| crystal | symmetry | case | theory | remark | result |
|---|---|---|---|---|---|
| Co2NiSi6 | Immm | (100) surface, 7.6 Å film | PBEsol | - | density of states within about 0.2 eV of the Fermi level 0.548 states/eV per atom |
| rock-salt YSb | Fm-3m | (001) surface, 15.3 Å film | PBEsol | - | density of states within about 0.2 eV of the Fermi level 0.129 states/eV per atom |
| (010) nickel monosilicide surface | Pmmn, no. 59 | 8.2 Å thick film | PBEsol | - | density of states within about 0.2 eV of the Fermi level 0.292 states/eV per atom |
| Hf2VS4Se2 | Cm, no. 8 | freestanding sheet, 1-layer-thick film | LDA | - | density of states within about 0.2 eV of the Fermi level 0.504 states/eV per atom; spin polarisation near the Fermi level 86.06 %; largest spin moment on one atom 1.133 μB |
| cobalt disilicide | - | thin (111)-oriented layer, roughly 12 Å in thickness, outermost Si sites occupied by Ti | WC | doubtful | density of states within about 0.2 eV of the Fermi level 0.772 states/eV per atom |
| (11-20) tantalum carbide surface | P6_3mc, no. 186 | 6.9 Å thick film | PBEsol | doubtful: the average over energy may be far from the value at the Fermi level itself, and can even change the other way | density of states within about 0.2 eV of the Fermi level 0.415 states/eV per atom |
| PdTiMoS6 | Cm, no. 8 | freestanding sheet, 3 monolayers | LDA | - | density of states within about 0.2 eV of the Fermi level 0.232 states/eV per atom |
| TiNiGeSi | Pmn21 | - | PBE | - | density of states within about 0.2 eV of the Fermi level 0.341 states/eV per atom |
| ScRuGe | P-62m, no. 189 | - | r²SCAN | - | density of states within about 0.2 eV of the Fermi level 0.248 states/eV per atom |
| scandium antimonide | - | thin (001)-oriented layer, ~12 Å thick | PBE | - | density of states within about 0.2 eV of the Fermi level 0.179 states/eV per atom |
| ordered Sn0.5Ge0.5 | P6_3mc, no. 186 | - | LDA | doubtful | density of states within about 0.2 eV of the Fermi level 0.044 states/eV per atom |
| (010) TiPdSi2 surface | Pmc2_1, no. 26 | 9.5 Å thick film | AM05 | - | density of states within about 0.2 eV of the Fermi level 0.556 states/eV per atom |
| iron diantimonide | - | thin (010)-oriented layer, roughly 10 Å in thickness, outermost Sb sites occupied by As | PBE | - | density of states within about 0.2 eV of the Fermi level 0.794 states/eV per atom; spin polarisation near the Fermi level -33.41 %; largest spin moment on one atom 1.861 μB |
| Mg3ZnIn2 | P-62m | (010) surface, 9.9 Å film | PBE | doubtful | density of states within about 0.2 eV of the Fermi level 0.352 states/eV per atom |
| iron selenide | P4/nmm, no. 129 | freestanding sheet, 4 monolayers | rev-vdW-DF2 | doubtful | density of states within about 0.2 eV of the Fermi level 0.738 states/eV per atom |
| (10-10) gallium selenide surface | P6_3/mmc, no. 194 | 6.5 Å thick film | LDA | - | density of states within about 0.2 eV of the Fermi level 0.355 states/eV per atom |
| (10-10) NiAs-type PtSn surface | - | 14.3 Å thick film | PBEsol | - | density of states within about 0.2 eV of the Fermi level 0.440 states/eV per atom |
| (110) L10 CuNi surface | - | 5.2 Å thick film | PBEsol | doubtful | density of states within about 0.2 eV of the Fermi level 1.765 states/eV per atom |
| (001) HfTa2C3 surface | Immm, no. 71 | 19.2 Å thick film | r²SCAN+rVV10 | - | density of states within about 0.2 eV of the Fermi level 0.257 states/eV per atom |
| RuCoGeSi | P2_1, no. 4 | - | PBEsol | - | density of states within about 0.2 eV of the Fermi level 0.498 states/eV per atom; spin polarisation near the Fermi level -18.50 %; largest spin moment on one atom 0.705 μB |
| 3R-niobium disulfide | - | freestanding sheet, 1-layer-thick film | PBE | - | density of states within about 0.2 eV of the Fermi level 0.868 states/eV per atom |
| B2 AlRu | Pm-3m | (110) surface, 4.2 Å film | r²SCAN | - | density of states within about 0.2 eV of the Fermi level 1.360 states/eV per atom |
| orthorhombic NiGe | Pnma | (100) surface, 8.0 Å film | WC | - | density of states within about 0.2 eV of the Fermi level 0.576 states/eV per atom |
| PtCu4 | Immm | (001) surface, 13.2 Å film | PBE | - | density of states within about 0.2 eV of the Fermi level 0.414 states/eV per atom |
| (110) fluorite-type platinum dialuminide surface | - | 6.3 Å thick film | r²SCAN | doubtful: the k-mesh, or the interpolation on it, may be too coarse | density of states within about 0.2 eV of the Fermi level 0.519 states/eV per atom |
| Heusler LiPd2Ge | Fm-3m | (110) surface, 6.4 Å film | PBEsol | - | density of states within about 0.2 eV of the Fermi level 0.454 states/eV per atom |
| (110) CoAl3 surface | P4/mmm, no. 123 | 3.9 Å thick film | PBE | doubtful | density of states within about 0.2 eV of the Fermi level 0.971 states/eV per atom |
| (010) WGeSi surface | Cmcm, no. 63 | 16.1 Å thick film | LDA | - | density of states within about 0.2 eV of the Fermi level 0.512 states/eV per atom |
| (001) indium bismuthide surface | P4/nmm, no. 129 | 4.9 Å thick film | PBE | doubtful | density of states within about 0.2 eV of the Fermi level 0.428 states/eV per atom |
| (100) D022 vanadium trialuminide surface | I4/mmm, no. 139 | 7.5 Å thick film | WC | - | density of states within about 0.2 eV of the Fermi level 0.669 states/eV per atom; spin polarisation near the Fermi level -3.94 %; largest spin moment on one atom 0.814 μB |
| (110) Heusler-type trimanganese silicide surface | - | 7.9 Å thick film | r²SCAN | doubtful | density of states within about 0.2 eV of the Fermi level 0.861 states/eV per atom; largest spin moment on one atom 3.188 μB |
| bcc Fe | Im-3m | (001) surface, 15.6 Å film | PBE | - | density of states within about 0.2 eV of the Fermi level 1.085 states/eV per atom; spin polarisation near the Fermi level -1.93 %; largest spin moment on one atom 2.922 μB |